Computed values

| Crystal | Space group | Case | Theory | Remark | Result |
|---|---|---|---|---|---|
| rutile SnO2 | P42/mnm | P on O's site, charge +5, P relaxed off the site, like an interstitial beside a vacancy, no free-carrier scattering, 1e20 defects/cm³, averaged over directions | r2SCAN + T-matrix and Boltzmann transport | this method missed its lab check on dopants that give free carriers; the defect's scattering is probably a little low; its structure depends on the supercell's size | lattice thermal conductivity κ_L at 300 K for a boundary mean free path of 20 nm 7.02 W m⁻¹ K⁻¹; lattice thermal conductivity κ_L at 300 K for a boundary mean free path of 100 nm 9.88 W m⁻¹ K⁻¹; lattice thermal conductivity κ_L at 300 K for a boundary mean free path of 1000 nm 13.4 W m⁻¹ K⁻¹ |
| Pca2₁ Hf0.5Zr0.5O2 with an uncompensated oxygen-vacancy concentration of 3.12% of the O sublattice | - | (111) film, +2% biaxial strain, Hf16Zr16O62 SQS cell, single domain, axis 1 = long axis, axis 3 ∥ P (fluorite reference) | DFT (r2SCAN) | not checked against measurements | elastic constant C44 83 GPa; elastic constant C55 68 GPa; elastic constant C66 111 GPa |